When tetragonal HfNbN₂ [P4/mmm] is calculated with rev-vdW-DF2, the volume is 11.2 A^3/atom.